Simulation summary

Within r2SCAN+rVV10, C13H11N3O3 in Pc is found to have a shear modulus of 5.0 GPa, a Young's modulus E of 13.5 GPa, a Poisson's ratio (μ) of 0.35, a density of 1.53 g/cm3, an incompressibility K of 14.5 GPa and a universal elastic anisotropy (A$_U$) of 3.0.

Within DFT-r2SCAN, BaGa$_2$MgPd in Imm2 is found to have a Ba 5d contribution to N(E$_F$) in states per eV per Ba atom of 0.46, a Pd 4d contribution to N(E$_F$) in states per eV per Pd atom of 0.20, a Ga 4s contribution to N(E$_F$) in states per eV per Ga atom of 0.049 and a Ga 4p contribution to N(E$_F$) in states per eV per Ga atom of 0.53.

Ti4ZnAl3 in P4/mmm was studied in DFT-r2SCAN, where its d$_{NN}$(Ti–Zn) equals 2.79 Å, its distance between nearest aluminum atoms equals 2.81 Å and its distance between nearest titanium atoms equals 2.81 Å.

AuNi$_2$PtSc$_4$ in R-3m was studied in DFT-r2SCAN, where its interband part of Im ε(ω) at a photon energy of 3 eV equals 7.6 and its interband part of Im ε(ω) at a photon energy of 5 eV equals 11.

Within r2SCAN+U, Cl$_4$CrLi$_2$ in C2/m is found to have a magnitude of C$_Q$(Cr) of 22.7 MHz and a highest nuclear quadrupole resonance frequency of chromium of 11.4 MHz.

calcium orthotellurate (Ca$_3$TeO$_6$) in R3 was studied in DFT-r2SCAN, where its elastic stiffness C11 equals 225 GPa, its elastic stiffness C12 equals 98.9 GPa, its elastic stiffness C13 equals 74.4 GPa, its elastic stiffness C33 equals 128 GPa, its elastic stiffness C44 equals 67.7 GPa and its elastic stiffness C14 equals -3.5 GPa.

BaSi$_2$SrZn$_2$ in P-3m1 was studied in DFT-r2SCAN, where its electric field gradient V$_{zz}$ at Si equals -0.87 ×10²¹ V/m² and its quadrupole asymmetry parameter for silicon equals 0.00.

Within DFT-r2SCAN, SrGa2S4 in Fddd is found to have an average QTAIM atomic volume of Sr of 19.4 Å^3, an average QTAIM atomic volume of Ga of 12.4 Å^3 and an average QTAIM atomic volume of S of 30.0 Å^3.

Within DFT-r2SCAN, MgRh$_2$Sr$_2$ in Immm is found to have an interband part of Im ε(ω) at a photon energy of 3 eV of 11 and an interband part of Im ε(ω) at a photon energy of 5 eV of 3.5.

Within r2SCAN+U, GaNa$_3$Ni$_2$O$_6$ in C2/m is found to have an effective mass of holes at 2° to the a-axis of 1.6 m0, a hole effective mass at 2° from the normal to the ab plane of 15 m0 and a b-axis hole mass m$_h$,b of 21 m0.

CrLiP$_2$S$_7$ in C2 was studied in r2SCAN+rVV10, where its formation energy equals -0.60 eV/atom.

Al$_6$LaNi$_6$ in Immm was studied in DFT-r2SCAN, where its electric field gradient V$_{zz}$ at La equals -6.57 ×10²¹ V/m², its quadrupole asymmetry parameter for lanthanum equals 0.81, its magnitude of C$_Q$(La) equals 32.7 MHz and its highest nuclear quadrupole resonance frequency of lanthanum equals 6.52 MHz.

Y2PdAu in Amm2 was studied in DFT-r2SCAN, where its electric field gradient V$_{zz}$ at Pd equals -6.31 ×10²¹ V/m², its quadrupole asymmetry parameter for palladium equals 0.17, its magnitude of C$_Q$(Pd) equals 101 MHz and its highest nuclear quadrupole resonance frequency of palladium equals 30.0 MHz.

Ba$_2$Zn$_2$GeSi in P-6m2 was studied in DFT-r2SCAN, where its Ge 4p PDOS per atom integrated over occupied states equals 4.2, its centre of gravity of the occupied Ge 4p states with respect to the Fermi energy equals -1.76 eV, its Si 3p PDOS per atom integrated over occupied states equals 4.2 and its centre of gravity of the occupied Si 3p states with respect to the Fermi energy equals -1.74 eV.

Within DFT-r2SCAN, Au$_6$Mg$_3$Sr$_2$ in R-3c is found to have a g(E$_F$) of 0.35 per eV per atom.

Within DFT-r2SCAN, AsSeY$_2$ in I4$_1$/amd is found to have a plasma energy ħω_p of 4.62 eV, an RMS Fermi velocity of 7.71 ×10⁵ m/s, a ρ·λ of 18.4 ×10⁻¹⁶ Ω m², a minimum plasma frequency of 4.10 eV, a maximum plasma frequency of 4.86 eV and a ρ$_{0λ}$ along the best axis of 17.0 ×10⁻¹⁶ Ω m².